We ran r²SCAN on Ru at the Σ3 (112)[1-10] symmetric tilt grain boundary of bcc W (one solute atom per 0.74 nm²) (remark: not checked against measurements) and found that its E_seg^FS (substitutional site in bulk W → most stable site on either fracture surface, negative = bound) is -1.38 eV.